Calculated properties

HSE06-D3(BJ)//r²SCAN+rVV10 with a ωB97M-V cluster correction predicts that the etch step (*O)SiF3 + Cl(g) → *O• + SiClF3(g) (Cl• breaking the last Si-O back bond, from the Si side; once the site has reacted with 2 HF) on (101) surface of α-cristobalite SiO2 with 4.9 F/nm² (1.63 nm² supercell) (remark: r2SCAN+rVV10 missed its lab check on barriers; semilocal DFT tends to lower or remove radicals' barriers; without the halogen atom's spin-orbit coupling) has an energy of the transition state relative to the isolated reactants of 1.59 eV. HSE06-D3(BJ)//r²SCAN+rVV10 with a ωB97M-V cluster correction predicts that the etch step (*Si)3SiCl + Br(g) → (*Si)2SiBrCl + *Si• (Br• breaking the Si-Si back bond) on Cl-terminated Si(111) with one Cl per top-layer Si atom (1.15 nm² supercell) (remark: r2SCAN+rVV10 missed its lab check on barriers; semilocal DFT tends to lower or remove radicals' barriers; without the halogen atom's spin-orbit coupling) has an energy of the transition state relative to the isolated reactants of 1.24 eV. PBE0-D3(BJ) on r²SCAN+rVV10 geometries predicts that the reaction B-O + CH3OH → B-OCH3 + H-O of one molecule with one B-O bond in BPSG oxide with atomic ratios B/Si = 3/14 and P/Si = 2/14 (simulation cell Si28B6P4O75) (at one 1.35 Å bond selected for low product energy, attacked B coordinated by 3 O, leaving O by 1 B and 1 Si, B–O–Si angle 155°) (remark: barely checked against measurements; the glass is a bond-switching model; probably about 0.2 eV too low, to judge by coupled cluster on molecules; a higher saddle may lie on the way) has an ETS (vs. free gas + empty glass) of 0.87 eV and an activation energy Ea from the lowest-energy pre-reaction state at the bond of 1.54 eV. r²SCAN+rVV10 predicts that the reaction CH3(g) + H* → CH4(g) (abstraction by a radical) at a surface N adatom on N-adatom 2×2 surface of InN(0001), covered with H (1.30 nm² supercell) (remark: this method missed its lab check on barriers; a higher saddle may lie on the way; the barrier may be largely the molecule's release from another site) has an apparent activation energy (TS relative to the separated reactants) of 0.30 eV and an activation energy of the reverse reaction starting from the adsorbed products of 0.30 eV. r²SCAN+rVV10 gives the reaction In-O + H2 → In-H + H-O of one molecule with one In-O bond in glassy InGaZnO4 (minimum over the sampled bonds of this type) (remark: barely checked against measurements; a learned potential made the glass; probably about 0.2 eV too low, to judge by coupled cluster on molecules; the search is unsure in glasses with a metal; reducing the cations instead may be far more favourable; includes a lasting rearrangement of the glass) an ETS (vs. free gas + empty glass) of 0.54 eV. HSE06-D3(BJ)//r²SCAN+rVV10 gives the etch step (*NH)(*O)SiF2 + HF(g) + NH3(g) → (*NH)SiF3 + *OH + NH3(g) (HF breaking the Si-O back bond, with NH3 as the proton's relay; once the site has reacted with 1 HF) on amorphous Si2N2O with 1.7 × 10¹⁴ NH2/cm², 3.4 × 10¹⁴ OH/cm² and 3.4 × 10¹⁴ NH/cm² (at the Si initially bonded to F at 1.58 and 1.60 Å, O at 1.62 Å and N at 1.68 Å, breaking its 1.62 Å bond, 1.18 nm² cell) (remark: r2SCAN+rVV10 missed its lab check on barriers; a higher saddle may lie on the way; its edge-sharing tetrahedra may be unusually reactive; one patch of a glass that a learned potential made; one site of one small amorphous model; the surface is metastable, as it has a lower form) an E(TS) − E(separated reactants) of 0.26 eV and a reverse barrier height measured from the adsorbed product state of 0.88 eV. r²SCAN on r²SCAN+rVV10 geometries gives the reaction Si-N + HBr → Si-Br + H-N of one molecule with one Si-N bond in a-SiOCN containing 11 at.% H (Si40O40N18C10H14 cell) (one typical 1.74 Å bond, attacked Si coordination: 3 O + 1 N, leaving N coordination: 1 H + 2 Si, angles to the bond at that N: 107°, 139°) (remark: barely checked against measurements; the glass is a bond-switching model; probably about 0.2 eV too low, to judge by coupled cluster on molecules; the attacked bond doesn't fully break) an ETS (vs. free gas + empty glass) of 2.13 eV and an activation energy Ea from the lowest-energy pre-reaction state at the bond of 2.28 eV. PBE0-D3(BJ) on r²SCAN+rVV10 geometries predicts that the reaction Si-O + HCl → Si-Cl + H-O of one molecule with one Si-O bond in amorphous Si40O70 cell representing SiOₓ at x = 1.75 (minimum over the sampled bonds of this type) (remark: barely checked against measurements; the glass is a bond-switching model; probably about 0.2 eV too low, to judge by coupled cluster on molecules) has an ETS (vs. free gas + empty glass) of 0.28 eV. r²SCAN+rVV10 gives the reaction Ga-O + H2 → Ga-H + H-O of one molecule with one Ga-O bond in glassy Ga2O3 (attack on Ga bonded to 5 O, cleaving one typical 1.84 Å bond to O that links 3 Ga, at 99° and 129° to that bond) (remark: barely checked against measurements; a learned potential made the glass; other bonds change too; probably about 0.2 eV too low, to judge by coupled cluster on molecules; the search is unsure in glasses with a metal; reducing the cations instead may be far more favourable; the attacked bond doesn't fully break) an ETS (vs. free gas + empty glass) of 2.11 eV and an activation energy Ea from the lowest-energy pre-reaction state at the bond of 2.08 eV. rev-vdW-DF2 on r²SCAN+rVV10 geometries gives the reaction Se-Se + HCl → Se-Cl + H-Se of one molecule with one Se-Se bond in glassy GeSe2 (minimum over the sampled bonds of this type) (remark: barely checked against measurements; a learned potential made the glass; probably about 0.2 eV too low, to judge by coupled cluster on molecules; the attacked bond doesn't fully break) an ETS (vs. free gas + empty glass) of 0.85 eV. rev-vdW-DF2 on r²SCAN+rVV10 geometries predicts that the reaction Si-N + H2 → Si-H + H-N of one molecule with one Si-N bond in glassy Hf2Si2O5N2 (single representative site, d(Si–N) = 1.69 Å, attacked Si coordination: 2 O + 2 N, leaving N coordination: 3 Si, ∠Si–N–Si = 120° and 151° to the breaking bond) (remark: barely checked against measurements; a learned potential made the glass; other bonds change too; probably about 0.2 eV too low, to judge by coupled cluster on molecules; the search is unsure in glasses with a metal; the attacked bond doesn't fully break) has an ETS (vs. free gas + empty glass) of 2.53 eV and an activation energy Ea from the lowest-energy pre-reaction state at the bond of 2.78 eV.